{"compound": "Sc₃OsC₄", "space_group": "Immm", "system": "r2SCAN structure, axes a < b < c", "method": "r2SCAN", "Sharvin conductance per unit area through the (001) plane [×10¹⁵ S/m²]": 0.172, "Sharvin conductance per unit area through the (100) plane [×10¹⁵ S/m²]": 0.301, "Sharvin conductance per unit area through the (010) plane [×10¹⁵ S/m²]": 0.658, "Sharvin conductance per unit area through the (110) plane [×10¹⁵ S/m²]": 0.463, "Sharvin conductance per unit area through the (101) plane [×10¹⁵ S/m²]": 0.297, "Sharvin conductance per unit area through the (011) plane [×10¹⁵ S/m²]": 0.623}
{"compound": "LuPt2Si2", "space_group": "I4/mmm", "system": "r2SCAN structure", "method": "HSE06", "Sharvin conductance per unit area through the (001) plane [×10¹⁵ S/m²]": 0.733, "Sharvin conductance per unit area through the (100) plane [×10¹⁵ S/m²]": 0.611, "Sharvin conductance per unit area through the (110) plane [×10¹⁵ S/m²]": 0.592, "Sharvin conductance per unit area through the (101) plane [×10¹⁵ S/m²]": 0.643, "Sharvin conductance per unit area through the (111) plane [×10¹⁵ S/m²]": 0.613}
{"compound": "ZrCoP", "space_group": "Pnma", "system": "r2SCAN structure, axes b < a < c", "method": "LAK", "Sharvin conductance per unit area through the (111) plane [×10¹⁵ S/m²]": 0.0696}
{"compound": "Hf₃As₂", "space_group": "Pnma", "system": "r2SCAN structure, axes b < c < a", "method": "LAK", "Sharvin conductance per unit area through the (001) plane [×10¹⁵ S/m²]": 0.247, "Sharvin conductance per unit area through the (100) plane [×10¹⁵ S/m²]": 0.219, "Sharvin conductance per unit area through the (010) plane [×10¹⁵ S/m²]": 0.214, "Sharvin conductance per unit area through the (110) plane [×10¹⁵ S/m²]": 0.215, "Sharvin conductance per unit area through the (101) plane [×10¹⁵ S/m²]": 0.233, "Sharvin conductance per unit area through the (011) plane [×10¹⁵ S/m²]": 0.222}